Calculated properties

Formula & Space group & Functional & Computed band gap [eV] \\
\hline
trigonal PbSbAsO$_6$ & P312 & PW91 & 1.99 \\